Calculated properties

DFT-PBEsol run on NbRu5NiAl5 (space group I-4m2), neutral Al vacancy (V_Al) (site 2 of 3), 24 atoms per supercell, pure elements as reference finished: E_f = 4.06 eV
SG4 run on TaRu5Al4 (space group P4/mmm), neutral antisite Ru on the Ta sublattice (Ru_Ta), 40 atoms per supercell, pure elements as reference (remark: doubtful: it includes the strain energy of another functional's geometry) finished: E_f = 2.24 eV